Computed values

compound	space group	case	theory	remark	relaxation volume at charge +1, Fermi level at the top of the valence band [Å^3]	ΔV_rel (q = +1, EF = EC) [Å^3]	dE_f/dε_∥ ((001) biaxial strain, tension positive, charge state +1, EF = E_VBM) [meV/%]	strain sensitivity of the defect formation energy under [100] uniaxial tensile stress, signed minimum over orientations (q = +1, Fermi level at VBM) [meV/%]	formation energy change per unit tensile strain under [100] uniaxial stress, highest value over orientations, q = +1, EF at the valence band maximum [meV/%]
4H-SiC	P63mc, no. 186	C–H defect pair (C_i–H_i), lowest-energy configuration for each charge state	HSE06	not checked against measurements	13.2	13.6	-374	-179	-86